Relaxed structures from a DFT study of interstitial H in amorphous In-Si oxide (In:Si = 14:1)

They can include metastable forms and reference structures, such as a clean host or a free molecule. Learned potentials proposed many of the starting structures, and made any amorphous part.

A periodic cell (HIn56O92Si4, charge +1), relaxed in r2SCAN:
153
Lattice="12.6 0 0 0 12.6 0 0 0 12.6" pbc="T T T"
O 3.642 5.583 0.008
In 5.704 6.168 0.297
O 1.359 11.481 0.325
In 6.764 11.603 0.331
In 10.319 2.184 0.444
O 0.45 5.452 0.358
Si 11.78 6.498 0.48
O 4.767 1.715 0.648
O 8.639 3.345 0.662
O 7.797 6.758 0.737
In 6.875 2.361 0.782
O 5.331 8.284 0.823
In 1.118 9.273 0.765
O 10.514 0.13 0.985
O 11.665 10.148 1.1
O 8.449 10.417 1.166
O 2.597 3.333 1.275
O 7.641 0.544 1.397
In 0.472 3.461 1.44
In 3.372 11.83 1.376
In 9.322 5.094 1.5
In 12.411 12.24 1.634
In 7.388 8.626 1.697
O 10.955 3.637 1.998
O 11.453 6.803 2.076
O 2.464 7.061 2.083
O 2.871 9.907 2.051
O 5.429 11.366 2.125
In 3.141 5.102 2.282
O 5.097 6.037 2.352
In 9.099 12.263 2.53
O 0.098 1.641 2.611
In 4.172 8.211 2.62
In 4.505 2.088 2.735
O 3.006 0.679 2.779
O 0.525 8.81 2.832
In 11.037 8.932 2.798
O 6.574 3.034 2.86
O 8.969 8.419 3.117
O 1.193 4.722 3.234
In 0.693 6.757 3.181
O 8.443 5.396 3.333
O 6.118 8.621 3.426
O 10.422 10.861 3.52
O 0.526 11.634 3.461
In 6.334 4.948 3.578
Si 5.969 11.79 3.6
O 5.832 0.787 3.846
O 9.284 1.364 3.806
In 11.059 2.425 3.847
O 4.161 3.89 3.784
O 7.524 11.386 3.804
In 1.845 9.996 4.013
In 1.425 0.92 4.165
In 9.086 6.867 4.623
O 3.417 8.531 4.611
In 8.788 9.958 4.622
In 7.433 1.999 4.682
O 10.934 7.925 4.837
O 5.116 11.082 4.82
O 11.537 4.103 4.928
O 2.503 11.772 5.111
O 1.127 6.754 5.227
In 11.596 11.48 5.248
O 12.136 0.955 5.276
O 6.531 6.075 5.29
O 1.874 2.64 5.406
In 5.981 8.152 5.407
In 0.932 4.573 5.456
O 0.437 9.876 5.643
In 3.817 3.355 5.791
Si 3.99 11.783 5.779
O 8.601 3.416 5.931
O 8.005 8.572 5.95
O 5.932 3.178 6.039
O 9.611 11.272 5.958
O 4.307 0.686 6.251
In 2.995 7.309 6.284
In 12.393 7.902 6.422
O 7.397 0.863 6.599
O 9.152 6.164 6.59
In 10.52 4.468 6.688
O 2.939 5.187 6.663
In 7.235 4.822 6.824
H 2.605 0.713 6.976
O 3.724 10.739 7.014
O 4.906 7.795 7.082
O 12.391 5.422 7.197
In 1.494 10.737 7.339
In 8.178 11.613 7.346
In 12.499 1.244 7.38
O 12.136 11.69 7.407
O 10.908 2.519 7.538
O 1.733 8.476 7.521
O 1.913 0.448 7.622
In 5.655 1.607 7.675
In 8.877 2.15 7.663
In 9.229 7.997 7.788
O 3.839 2.877 7.857
O 11.291 8.341 8.089
O 9.124 4.297 8.391
O 5.939 5.118 8.503
O 9.294 10.089 8.46
O 9.337 0.306 8.584
O 6.68 11.091 8.667
O 0.731 2.745 8.808
In 3.721 4.77 8.756
In 4.609 10.988 8.846
O 4.545 0.43 9.127
O 7.188 2.329 9.095
In 0.458 4.979 9.089
In 5.608 7.327 9.066
O 7.596 7.985 9.137
In 10.85 11.4 9.133
In 2.612 1.832 9.196
O 3.602 6.708 9.446
O 2.136 10.617 9.4
In 2.371 8.458 9.532
O 9.98 6.555 9.626
O 12.265 0.321 9.786
Si 9.767 4.928 9.754
O 4.514 9.153 9.772
O 11.266 4.339 10.037
O 0.717 6.998 9.974
In 7.897 9.923 10.05
In 11.485 8.155 10.245
In 6.589 4.103 10.315
O 2.14 4.551 10.278
In 8.342 0.82 10.387
In 11.857 2.284 10.369
O 4.487 2.956 10.375
O 11.893 10.28 10.648
O 8.54 4.795 10.818
In 1.097 11.792 10.826
O 6.302 6.459 10.921
O 9.124 11.521 10.909
O 2.468 0.859 10.999
O 9.873 2.008 10.986
In 4.616 0.788 11.215
O 9.547 8.724 11.226
In 8.412 6.937 11.262
O 6.673 0.726 11.562
In 1.978 6.305 11.627
O 6.623 9.935 11.676
O 2.496 8.524 11.796
In 4.564 9.372 11.852
In 3.793 3.52 12.209
O 4.388 11.467 12.185
In 10.158 10.464 12.344
O 12.344 2.333 12.392
O 5.983 4.059 12.382
O 12.327 7.852 12.352
O 10.375 5.984 12.487

A periodic cell (HIn56O92Si4, charge +1), relaxed in HSE06:
153
Lattice="12.6 0 0 0 12.6 0 0 0 12.6" pbc="T T T"
O 0.453 5.481 0.337
In 5.695 6.188 0.265
O 1.327 11.476 0.328
In 6.756 11.59 0.341
In 10.323 2.196 0.457
Si 11.786 6.518 0.49
O 4.8 1.764 0.685
O 8.64 3.34 0.692
In 1.101 9.292 0.737
In 6.886 2.357 0.788
O 7.78 6.752 0.753
O 5.33 8.306 0.82
O 10.511 0.178 1.043
O 11.63 10.163 1.093
O 8.417 10.381 1.149
O 2.567 3.381 1.234
O 7.627 0.527 1.406
In 0.467 3.482 1.436
In 3.364 11.822 1.405
In 9.335 5.079 1.52
In 12.393 12.239 1.639
In 7.386 8.599 1.73
O 10.958 3.641 2.004
O 2.86 9.907 2.037
O 11.493 6.822 2.088
O 2.509 7.027 2.112
O 5.424 11.368 2.155
In 3.155 5.074 2.3
O 5.115 5.981 2.306
In 9.088 12.273 2.542
O 0.106 1.658 2.612
In 4.162 8.225 2.615
O 3.014 0.706 2.759
In 4.562 2.057 2.771
O 0.538 8.826 2.803
In 11.055 8.954 2.79
O 6.613 3.027 2.892
O 8.994 8.424 3.115
O 1.191 4.741 3.232
In 0.733 6.782 3.179
O 8.465 5.432 3.337
O 6.1 8.555 3.44
In 6.368 4.953 3.545
O 10.428 10.876 3.522
O 0.528 11.655 3.451
Si 5.981 11.777 3.623
O 9.292 1.36 3.828
In 11.067 2.413 3.836
O 4.169 3.85 3.777
O 7.53 11.35 3.806
O 5.87 0.774 3.875
In 1.833 10.022 4.002
In 1.436 0.941 4.15
In 9.171 6.87 4.614
O 3.343 8.548 4.575
In 8.82 9.953 4.618
In 7.451 1.993 4.715
O 10.96 7.974 4.824
O 5.124 11.094 4.849
O 11.512 4.083 4.92
O 2.517 11.799 5.074
O 1.096 6.755 5.234
O 12.164 0.958 5.279
O 6.483 6.009 5.296
In 11.596 11.51 5.255
O 1.878 2.668 5.392
In 0.904 4.573 5.429
In 6.05 8.084 5.416
O 0.44 9.931 5.653
In 3.815 3.37 5.794
Si 3.979 11.801 5.778
O 8.055 8.533 5.909
O 8.58 3.403 5.96
O 9.622 11.262 5.957
O 5.914 3.154 6.074
O 4.297 0.696 6.26
In 2.995 7.344 6.256
In 12.411 7.964 6.4
O 7.406 0.864 6.628
O 2.98 5.225 6.622
O 9.168 6.145 6.564
In 10.513 4.437 6.686
In 7.219 4.799 6.821
H 2.618 0.72 7.017
O 3.683 10.773 7.019
O 4.914 7.807 7.051
O 12.403 5.325 7.19
In 12.506 1.258 7.381
In 1.479 10.766 7.365
In 8.215 11.622 7.351
O 12.128 11.723 7.43
O 10.885 2.489 7.519
O 1.734 8.482 7.502
O 1.914 0.475 7.652
In 5.643 1.61 7.682
In 8.864 2.149 7.697
In 9.232 7.982 7.773
O 3.824 2.903 7.873
O 11.286 8.27 8.064
O 9.125 4.3 8.393
O 5.938 5.117 8.515
O 9.326 10.083 8.462
O 9.319 0.308 8.621
O 6.713 11.022 8.598
In 3.708 4.831 8.679
In 4.673 10.978 8.795
O 0.698 2.709 8.854
O 4.598 0.396 9.129
O 7.178 2.332 9.111
In 0.433 4.963 9.087
In 5.609 7.355 9.059
O 7.581 8.005 9.059
In 2.612 1.882 9.24
In 10.844 11.405 9.158
O 3.618 6.742 9.416
O 2.036 10.576 9.407
In 2.357 8.46 9.521
O 9.971 6.553 9.645
Si 9.763 4.928 9.753
O 4.485 9.187 9.764
O 12.22 0.294 9.867
O 11.253 4.328 10.037
O 0.711 6.996 9.976
In 7.903 9.901 10.029
O 2.152 4.582 10.185
In 11.477 8.147 10.226
In 6.605 4.096 10.292
In 8.34 0.802 10.423
In 11.832 2.267 10.389
O 4.424 2.86 10.42
O 11.842 10.24 10.648
O 8.54 4.79 10.816
In 1.089 11.786 10.831
O 6.333 6.521 10.916
O 9.111 11.5 10.923
O 2.474 0.801 10.971
O 9.857 1.997 11.013
In 4.613 0.77 11.215
O 9.51 8.698 11.212
In 8.427 6.909 11.303
O 6.667 0.719 11.579
In 1.985 6.289 11.597
O 6.581 9.998 11.609
O 2.491 8.519 11.794
In 4.555 9.393 11.845
In 3.845 3.522 12.241
O 4.378 11.481 12.232
O 6.011 4.066 12.328
In 10.129 10.406 12.33
O 12.324 2.375 12.394
O 12.295 7.875 12.351
O 10.37 5.994 12.532
O 3.657 5.587 12.551

A periodic cell (HIn56O92Si4, charge +1), relaxed in r2SCAN:
153
Lattice="12.6 0 0 0 12.6 0 0 0 12.6" pbc="T T T"
O 12.354 2.235 0.059
In 5.692 6.197 0.245
O 1.353 11.512 0.312
In 6.763 11.675 0.317
O 0.446 5.407 0.437
Si 11.798 6.48 0.532
O 4.764 1.759 0.578
In 10.299 2.176 0.58
O 7.79 6.814 0.648
In 6.879 2.408 0.771
O 8.687 3.373 0.771
O 5.339 8.297 0.759
In 1.107 9.3 0.774
O 10.519 0.127 1.025
O 11.666 10.136 1.111
O 8.453 10.465 1.141
O 2.627 3.358 1.27
O 7.702 0.605 1.355
In 9.192 5.252 1.425
In 3.352 11.853 1.361
In 0.522 3.434 1.635
In 7.383 8.681 1.634
In 12.427 12.313 1.65
O 11.009 4.013 2.017
O 2.464 7.088 2.043
O 2.898 9.904 2.012
O 11.476 6.856 2.112
O 5.413 11.397 2.104
In 3.167 5.137 2.253
O 5.101 6.085 2.313
In 4.191 8.216 2.563
In 9.109 12.287 2.553
O 2.926 0.774 2.663
In 4.464 2.133 2.671
O 12.536 1.716 2.846
O 6.553 3.05 2.842
In 11.038 8.941 2.821
O 0.54 8.835 2.876
H 11.063 4.188 2.986
O 8.949 8.438 3.077
In 0.734 6.792 3.188
O 1.244 4.765 3.264
O 8.4 5.45 3.307
O 6.12 8.697 3.358
O 0.63 11.615 3.366
O 10.433 10.864 3.545
In 6.293 4.965 3.551
Si 5.961 11.805 3.586
O 7.526 11.421 3.744
O 5.791 0.805 3.793
O 4.163 3.924 3.769
O 9.255 1.387 3.851
In 1.916 10.009 3.998
In 1.472 0.848 4.215
In 11.067 2.108 4.52
In 8.922 6.933 4.645
O 3.493 8.464 4.614
In 8.737 9.969 4.595
In 7.372 2.026 4.669
O 11.48 4.158 4.754
O 10.808 8.046 4.933
O 5.204 11.082 4.863
O 2.653 11.774 4.972
O 6.512 6.187 5.202
O 1.834 2.653 5.338
O 1.076 6.776 5.255
In 5.843 8.283 5.345
In 11.554 11.289 5.349
O 12.292 0.633 5.393
In 0.915 4.573 5.457
O 0.525 9.888 5.646
In 3.769 3.305 5.775
Si 4.045 11.828 5.798
O 8.523 3.518 5.931
O 7.916 8.602 5.923
O 9.529 11.307 5.925
O 5.886 3.206 5.992
O 4.43 0.714 6.228
In 2.982 7.264 6.33
In 12.386 7.967 6.428
O 7.42 0.912 6.59
In 10.481 4.539 6.58
O 9.061 6.173 6.626
In 7.107 4.885 6.728
O 2.896 5.146 6.66
O 10.851 2.324 6.797
O 3.74 10.762 7.003
O 4.9 7.806 7.071
O 12.382 5.295 7.201
In 1.502 10.775 7.398
In 8.183 11.672 7.378
O 1.724 0.274 7.545
In 12.386 1.056 7.531
O 1.729 8.484 7.539
O 11.994 11.481 7.517
In 8.901 2.192 7.611
In 5.682 1.64 7.68
In 9.201 8.041 7.745
O 3.819 2.844 7.849
O 11.256 8.304 8.092
O 9.528 4.114 8.45
O 5.959 5.123 8.458
O 9.25 10.101 8.45
O 9.398 0.384 8.592
O 6.679 11.109 8.677
O 0.633 2.665 8.835
In 3.724 4.674 8.842
In 4.609 10.966 8.842
In 2.563 1.549 8.89
In 5.611 7.298 9.024
O 4.563 0.428 9.105
O 7.244 2.373 9.071
In 0.484 4.905 9.103
O 7.624 7.961 9.161
In 10.802 11.341 9.247
O 3.605 6.662 9.36
In 2.396 8.415 9.539
O 2.223 10.59 9.45
O 10.073 6.479 9.663
Si 9.93 4.847 9.844
O 4.557 9.116 9.768
O 12.222 0.292 9.876
O 0.733 6.959 9.955
In 7.877 9.934 10.056
In 11.506 8.105 10.25
O 4.626 3.107 10.336
In 6.613 4.13 10.315
O 11.418 4.318 10.287
In 8.419 0.892 10.409
O 2.129 4.524 10.372
In 12.027 2.25 10.605
O 11.927 10.217 10.688
O 8.599 4.745 10.791
In 1.141 11.773 10.817
O 2.455 0.936 10.882
O 6.319 6.389 10.862
O 9.169 11.534 10.89
O 9.975 2.009 11.098
In 8.427 6.925 11.149
In 4.607 0.854 11.169
O 9.548 8.727 11.196
O 6.691 0.771 11.518
In 1.899 6.322 11.691
O 6.616 9.993 11.684
O 2.499 8.539 11.789
In 4.542 9.429 11.837
In 3.749 3.566 12.135
O 4.368 11.526 12.154
O 6.022 4.105 12.427
O 12.416 7.794 12.368
In 10.166 10.44 12.353
O 10.383 6.054 12.496
O 3.633 5.616 12.582

A periodic cell (HIn56O92Si4, charge +1), relaxed in HSE06:
153
Lattice="12.6 0 0 0 12.6 0 0 0 12.6" pbc="T T T"
O 12.344 2.291 0.045
In 5.688 6.217 0.228
O 1.329 11.499 0.302
In 6.762 11.664 0.328
O 0.458 5.447 0.425
Si 11.807 6.507 0.54
O 4.797 1.802 0.596
In 10.318 2.202 0.583
O 7.783 6.812 0.645
In 6.902 2.415 0.791
O 8.703 3.376 0.803
O 5.344 8.317 0.755
In 1.097 9.309 0.754
O 10.517 0.185 1.086
O 11.634 10.156 1.106
O 8.428 10.433 1.12
O 2.614 3.397 1.243
O 7.688 0.594 1.363
In 9.202 5.259 1.428
In 3.332 11.837 1.389
In 0.527 3.453 1.628
In 12.401 12.284 1.649
In 7.388 8.655 1.656
O 11.023 4.037 2.026
O 2.896 9.893 1.999
O 11.506 6.882 2.122
O 2.494 7.06 2.076
O 5.408 11.411 2.116
In 3.175 5.12 2.273
O 5.11 6.057 2.285
In 4.186 8.218 2.56
In 9.1 12.307 2.566
O 2.959 0.787 2.656
In 4.513 2.111 2.699
O 12.549 1.736 2.845
In 11.06 8.968 2.822
O 6.587 3.05 2.872
O 0.555 8.851 2.854
H 11.081 4.19 2.994
O 8.975 8.451 3.073
In 0.758 6.812 3.194
O 1.24 4.78 3.266
O 8.409 5.5 3.3
O 0.692 11.638 3.317
O 6.112 8.649 3.364
In 6.317 4.973 3.521
O 10.444 10.885 3.56
Si 5.965 11.803 3.594
O 7.527 11.397 3.732
O 5.826 0.802 3.813
O 4.175 3.896 3.761
O 9.256 1.373 3.891
In 1.917 10.022 3.996
In 1.481 0.863 4.187
In 11.078 2.096 4.508
In 9.023 6.936 4.632
O 3.441 8.469 4.591
In 8.741 9.964 4.578
In 7.381 2.022 4.706
O 11.467 4.132 4.761
O 10.85 8.065 4.903
O 5.202 11.092 4.865
O 2.658 11.788 4.963
O 6.445 6.119 5.213
O 1.85 2.665 5.323
O 1.05 6.774 5.263
In 5.894 8.205 5.34
O 12.303 0.629 5.378
In 0.907 4.568 5.442
In 11.525 11.308 5.388
O 0.513 9.934 5.649
In 3.769 3.333 5.782
Si 4.041 11.831 5.797
O 7.954 8.555 5.88
O 9.51 11.263 5.937
O 5.872 3.18 6.024
O 8.507 3.507 5.958
O 4.439 0.703 6.246
In 2.983 7.28 6.315
In 12.399 8.011 6.411
O 7.428 0.91 6.618
In 10.478 4.508 6.583
O 2.913 5.166 6.631
O 9.083 6.161 6.595
In 7.093 4.864 6.725
O 10.831 2.291 6.802
O 4.905 7.821 7.046
O 3.719 10.777 7.008
O 12.389 5.207 7.196
In 1.494 10.793 7.409
In 8.199 11.678 7.395
In 12.391 1.066 7.52
O 1.73 8.491 7.522
O 11.977 11.513 7.535
O 1.713 0.279 7.573
In 8.892 2.187 7.636
In 5.674 1.641 7.687
In 9.19 8.034 7.732
O 3.801 2.852 7.861
O 11.241 8.251 8.06
O 9.523 4.113 8.449
O 5.964 5.127 8.458
O 9.261 10.093 8.46
O 9.382 0.383 8.622
O 6.69 11.066 8.636
In 3.721 4.687 8.837
In 4.642 10.965 8.813
In 2.563 1.554 8.899
O 0.611 2.629 8.86
In 5.601 7.31 9.011
O 4.582 0.415 9.12
O 7.236 2.37 9.083
In 0.461 4.893 9.098
O 7.608 7.963 9.127
O 3.61 6.681 9.32
In 10.795 11.347 9.271
In 2.383 8.415 9.531
O 2.154 10.568 9.451
O 10.063 6.474 9.675
Si 9.922 4.845 9.841
O 4.53 9.139 9.763
O 12.209 0.266 9.94
O 0.721 6.97 9.956
In 7.872 9.923 10.045
In 11.493 8.095 10.228
In 6.607 4.13 10.306
O 11.404 4.307 10.276
O 2.115 4.558 10.304
In 8.413 0.878 10.436
O 4.62 3.128 10.353
In 12.003 2.236 10.605
O 11.863 10.175 10.682
O 8.591 4.743 10.783
In 1.157 11.784 10.821
O 2.478 0.918 10.87
O 6.32 6.405 10.851
O 9.158 11.519 10.904
O 9.962 1.996 11.116
In 8.411 6.908 11.145
In 4.609 0.842 11.184
O 9.502 8.7 11.182
O 6.685 0.759 11.528
O 6.572 10.052 11.629
In 1.905 6.304 11.663
O 2.496 8.53 11.785
In 4.528 9.446 11.834
In 3.831 3.578 12.182
O 4.333 11.536 12.186
In 10.141 10.375 12.332
O 6.06 4.119 12.425
O 12.387 7.83 12.372
O 3.647 5.627 12.543
O 10.391 6.064 12.525

A periodic cell (HIn56O92Si4, charge +1), relaxed in r2SCAN:
153
Lattice="12.6 0 0 0 12.6 0 0 0 12.6" pbc="T T T"
O 3.623 5.58 0.028
In 6.944 11.596 0.239
In 5.683 6.162 0.324
O 1.356 11.484 0.329
In 10.3 2.172 0.44
O 0.428 5.464 0.356
Si 11.757 6.506 0.481
O 4.733 1.715 0.679
O 8.623 3.338 0.659
In 6.858 2.346 0.795
O 7.778 6.75 0.77
In 1.106 9.28 0.777
O 5.297 8.258 0.864
O 10.519 0.126 0.997
O 11.66 10.158 1.108
O 8.492 10.374 1.231
O 2.566 3.333 1.285
O 7.684 0.544 1.391
In 0.45 3.464 1.426
In 3.418 11.82 1.383
In 9.303 5.083 1.506
In 12.421 12.248 1.633
In 7.363 8.627 1.727
O 10.941 3.629 2
O 11.43 6.804 2.078
O 2.446 7.05 2.118
O 2.869 9.908 2.063
O 5.478 11.364 2.078
In 3.117 5.09 2.307
O 5.077 6.013 2.384
O 0.105 1.644 2.607
In 9.107 12.248 2.552
In 4.154 8.197 2.658
O 3.026 0.642 2.819
In 4.509 2.073 2.766
O 0.507 8.809 2.833
In 11.014 8.931 2.79
O 6.571 3.027 2.878
O 1.163 4.719 3.249
In 0.663 6.757 3.202
O 8.953 8.402 3.16
O 8.448 5.372 3.353
O 6.105 8.604 3.463
O 0.523 11.637 3.47
In 6.337 4.94 3.595
O 10.414 10.848 3.552
Si 5.974 11.776 3.572
O 5.854 0.773 3.839
O 9.287 1.346 3.834
In 11.055 2.425 3.842
O 4.134 3.866 3.806
O 7.524 11.373 3.831
In 1.832 9.992 4.016
In 1.424 0.921 4.165
In 9.117 6.838 4.634
O 3.388 8.538 4.631
In 7.435 1.983 4.701
In 8.783 9.949 4.653
O 10.963 7.882 4.827
O 5.073 11.084 4.769
O 11.525 4.087 4.95
O 1.126 6.746 5.244
In 11.603 11.479 5.242
O 2.471 11.76 5.17
O 12.124 0.964 5.259
O 6.529 6.049 5.318
In 6.001 8.123 5.442
O 1.846 2.627 5.452
In 0.92 4.575 5.468
O 0.426 9.861 5.646
In 3.806 3.35 5.812
Si 3.991 11.778 5.777
O 8.604 3.389 5.958
O 8.005 8.582 6.004
O 9.64 11.211 6.03
O 5.933 3.157 6.051
O 4.314 0.683 6.244
In 2.991 7.303 6.296
In 12.389 7.897 6.437
O 7.412 0.834 6.628
O 9.151 6.159 6.607
In 10.51 4.451 6.709
O 2.93 5.181 6.684
In 7.236 4.798 6.851
H 2.651 0.713 7.007
O 3.763 10.739 7.026
O 4.898 7.78 7.101
O 12.372 5.43 7.209
In 12.561 1.297 7.33
In 1.532 10.741 7.311
In 8.176 11.583 7.388
O 12.193 11.728 7.364
O 1.735 8.483 7.529
O 1.945 0.463 7.644
O 10.915 2.498 7.579
In 5.656 1.595 7.685
In 8.89 2.116 7.687
In 9.219 7.995 7.819
O 3.849 2.875 7.868
O 11.281 8.38 8.096
O 9.117 4.286 8.404
O 5.935 5.116 8.523
O 9.346 0.26 8.647
O 9.296 10.101 8.561
O 6.669 11.085 8.708
O 0.733 2.762 8.801
In 3.719 4.769 8.779
In 4.595 10.992 8.884
In 10.931 11.383 9.021
O 7.189 2.324 9.097
In 0.444 4.995 9.101
In 5.591 7.326 9.093
O 4.541 0.437 9.151
In 2.613 1.857 9.213
O 7.576 7.986 9.15
O 2.099 10.622 9.404
O 3.585 6.707 9.472
In 2.357 8.464 9.544
O 9.964 6.561 9.627
O 12.277 0.314 9.783
Si 9.753 4.932 9.762
O 4.492 9.154 9.8
O 11.253 4.344 10.044
O 0.696 7.014 9.983
In 7.855 9.903 10.099
In 11.836 2.278 10.344
In 6.57 4.102 10.34
O 2.118 4.557 10.286
In 11.455 8.164 10.26
In 8.307 0.834 10.402
O 4.475 2.992 10.383
O 11.797 10.315 10.663
O 8.526 4.798 10.825
In 1.114 11.827 10.845
O 6.29 6.454 10.946
O 2.454 0.91 11.023
O 9.863 1.995 10.981
In 4.591 0.783 11.247
O 9.519 8.725 11.246
O 8.777 11.543 11.201
In 8.397 6.931 11.297
O 6.634 0.811 11.593
In 1.968 6.304 11.634
O 6.586 9.857 11.741
O 2.468 8.516 11.813
In 4.532 9.363 11.896
O 4.3 11.451 12.13
In 3.78 3.516 12.233
In 10.16 10.479 12.335
O 12.32 2.337 12.376
O 5.968 4.055 12.41
O 12.29 7.867 12.355
O 10.35 5.987 12.491

A periodic cell (HIn56O92Si4, charge +1), relaxed in HSE06:
153
Lattice="12.6 0 0 0 12.6 0 0 0 12.6" pbc="T T T"
In 6.977 11.583 0.235
O 0.436 5.49 0.33
In 5.674 6.187 0.293
O 1.316 11.484 0.332
In 10.311 2.188 0.457
Si 11.763 6.52 0.487
O 4.776 1.762 0.713
O 8.631 3.333 0.703
In 1.081 9.301 0.743
In 6.875 2.343 0.804
O 7.761 6.735 0.8
O 5.301 8.29 0.854
O 10.517 0.186 1.072
O 11.626 10.17 1.103
O 2.549 3.382 1.245
O 8.465 10.325 1.206
O 7.668 0.524 1.407
In 0.454 3.485 1.425
In 3.415 11.813 1.417
In 9.322 5.066 1.54
In 12.402 12.249 1.64
In 7.363 8.594 1.766
O 10.953 3.635 2.009
O 2.853 9.909 2.048
O 11.473 6.817 2.087
O 2.496 7.016 2.147
O 5.463 11.369 2.106
In 3.137 5.064 2.326
O 5.097 5.963 2.337
O 0.119 1.662 2.611
In 4.145 8.217 2.648
In 9.101 12.263 2.57
O 3.036 0.67 2.804
In 4.566 2.047 2.798
O 0.52 8.823 2.804
In 11.032 8.948 2.785
O 6.608 3.023 2.913
O 1.168 4.737 3.247
In 0.708 6.78 3.194
O 8.98 8.405 3.157
O 8.471 5.408 3.366
O 6.086 8.536 3.479
O 0.525 11.656 3.46
In 6.373 4.95 3.56
O 10.421 10.863 3.551
Si 5.98 11.766 3.591
In 11.066 2.412 3.831
O 4.139 3.827 3.802
O 7.525 11.335 3.823
O 5.89 0.762 3.868
O 9.297 1.345 3.859
In 1.817 10.019 4.004
In 1.437 0.94 4.151
In 9.189 6.85 4.632
O 3.317 8.559 4.594
In 8.81 9.945 4.644
In 7.451 1.979 4.733
O 10.982 7.938 4.818
O 5.078 11.097 4.797
O 11.502 4.072 4.935
O 2.478 11.786 5.144
O 1.094 6.75 5.25
O 12.153 0.962 5.258
O 6.477 5.983 5.325
In 11.601 11.506 5.25
O 1.847 2.653 5.444
In 0.892 4.575 5.44
In 6.06 8.054 5.454
O 0.427 9.918 5.66
In 3.804 3.362 5.815
Si 3.978 11.795 5.78
O 8.577 3.382 5.981
O 8.053 8.536 5.95
O 9.646 11.209 6.015
O 5.912 3.132 6.092
O 4.306 0.691 6.258
In 2.984 7.343 6.266
In 12.403 7.959 6.412
O 2.972 5.221 6.639
O 9.163 6.138 6.583
O 7.423 0.835 6.653
In 10.501 4.424 6.699
In 7.217 4.776 6.851
O 3.722 10.77 7.036
H 2.658 0.73 7.055
O 4.898 7.786 7.072
O 12.385 5.329 7.198
In 12.564 1.314 7.321
In 1.516 10.776 7.341
In 8.224 11.597 7.394
O 12.18 11.765 7.397
O 10.89 2.47 7.532
O 1.732 8.492 7.514
O 1.944 0.495 7.681
In 5.646 1.595 7.695
In 8.877 2.115 7.71
In 9.213 7.977 7.798
O 3.834 2.906 7.887
O 11.267 8.289 8.07
O 9.113 4.281 8.398
O 5.931 5.115 8.54
O 9.33 10.097 8.554
O 6.711 11.037 8.644
O 9.347 0.267 8.677
In 3.71 4.841 8.691
O 0.684 2.715 8.846
In 4.673 10.984 8.835
O 7.543 8.024 9.043
O 7.186 2.314 9.111
In 0.414 4.969 9.096
In 5.586 7.357 9.094
In 10.934 11.388 9.065
O 4.589 0.404 9.155
In 2.61 1.931 9.254
O 1.985 10.589 9.416
O 3.595 6.741 9.462
In 2.336 8.473 9.538
O 9.941 6.546 9.65
Si 9.741 4.918 9.759
O 4.451 9.191 9.788
O 12.233 0.271 9.907
O 11.234 4.325 10.04
O 0.688 6.996 9.982
In 7.866 9.877 10.073
O 2.14 4.564 10.178
In 11.437 8.135 10.235
In 6.567 4.07 10.32
In 8.316 0.815 10.429
In 11.817 2.254 10.375
O 4.464 2.909 10.43
O 11.719 10.236 10.659
O 8.515 4.773 10.819
O 6.326 6.531 10.945
In 1.156 11.853 10.862
O 2.472 0.906 11.008
O 9.852 1.985 11.014
In 4.603 0.772 11.245
O 9.456 8.682 11.231
O 8.792 11.517 11.204
In 8.414 6.879 11.355
O 6.644 0.798 11.608
In 1.983 6.281 11.59
O 6.518 9.959 11.644
O 2.454 8.511 11.81
In 4.51 9.398 11.889
O 4.226 11.472 12.154
In 3.845 3.518 12.265
O 12.246 7.886 12.348
In 10.141 10.393 12.311
O 12.308 2.38 12.385
O 6.004 4.072 12.373
O 10.344 5.984 12.538
O 3.641 5.585 12.565
